Computed values

According to LDA, Cd4Cl3FAt4 (#121) has a calculated Eg of 0.20 eV. According to HSEsol, La2O2Se (#164) (at p = 0.5 GPa) has a calculated Eg of 3.26 eV. According to HSEsol, Y2LaInO (#123) (in the unit cell of Y2ScInO) has a calculated Eg of 0.00 eV. When CoAl (Pm-3m) is measured, the band gap is 0 eV (metallic, no gap). At the HSEsol level, CoAl (#198) shows a calculated Eg of 0.54 eV. According to rVV10, Re2MoS4SeTe (Cm) (remark: doubtful: the gap is so narrow that the bands may be crossed or inverted) has a calculated Eg of 0.05 eV. According to r²SCAN+D3(BJ), I8BrCl3 (#1) (-2.25% (100) biaxial strain, out-of-plane dimension fixed) has a calculated Eg of 1.63 eV. According to HISS, ordered Zr0.5Hf0.5Ru (#225) (in the unit cell of ZrNbRu2) has a calculated Eg of 0.00 eV. According to PBEsol, HfCo3B (#221) has a calculated Eg of 0.00 eV.